Computed values

The (20-21) surface plane of Mn<sub>3</sub>Ir (P6<sub>3</sub>/mmc) was studied in r2SCAN, where its surface energy equals 1.9 J/m².
The (11-23) surface plane of Hf<sub>2</sub>NiAl<sub>3</sub> (R-3m) was studied in r2SCAN, where its surface energy equals 2.0 J/m².
The (0001) surface plane of 2H-LiTaS<sub>2</sub> (P6<sub>3</sub>/mmc) was studied in r2SCAN (remark: may be polar), where its surface energy equals 1.3 J/m².
Within r2SCAN+rVV10, the (210) surface plane of Cd<sub>4</sub>MnTe<sub>5</sub> (I-4) is found to have a surface energy of 0.4 J/m².
The (210) surface of CuAuSn (F-43m) was studied in r2SCAN, where its surface energy equals 0.8 J/m².
Within r2SCAN, the (332) surface plane of Nb<sub>4</sub>GaB (P4/mcc) is found to have a surface energy of 2.7 J/m².
Measurements on GaP (F-43m) find a surface energy of 1.5 J/m² (single crystal, (110) face, indentation bend fracture). The (21-30) surface plane of wurtzite GaP was studied in r2SCAN+rVV10, where its surface energy equals 1.0 J/m².
Within r2SCAN+rVV10, the (11-20) surface of LuPt2Cu3 (R3m) is found to have a surface energy of 2.0 J/m².
Within r2SCAN, the (0001) surface of Hf3Ti2Ge3 (P63/mcm) is found to have a surface energy of 2.0 J/m².
Within r2SCAN+rVV10, the (110) surface plane of Mg<sub>2</sub>CdTeSe<sub>2</sub> (Cmc2<sub>1</sub>) is found to have a surface energy of 0.5 J/m².
The (001) surface plane of Ba<sub>8</sub>Ca<sub>8</sub>Mo<sub>7</sub>TeF<sub>56</sub> (P1) was studied in r2SCAN+U, where its surface energy equals 0.5 J/m².
The (11-21) surface plane of YPd<sub>2</sub>Al<sub>3</sub> (P6/mmm) was studied in r2SCAN, where its surface energy equals 1.6 J/m².
The (101) surface of TlAg2GaTe4 (I-4) was studied in r2SCAN+rVV10 (remark: may be polar), where its surface energy equals 0.5 J/m².
Within r2SCAN+rVV10, the (001) surface plane of K<sub>2</sub>SnTe<sub>3</sub> (Cmce) is found to have a surface energy of 0.3 J/m².
Within r2SCAN, the (201) surface plane of Hf<sub>4</sub>N<sub>5</sub> (C2/m) is found to have a surface energy of 1.4 J/m².
Within r2SCAN, the (211) surface plane of Mg<sub>16</sub>ZrSn<sub>8</sub>Ge<sub>7</sub>P<sub>32</sub> (I-4) (remark: may be polar) is found to have a surface energy of 0.9 J/m².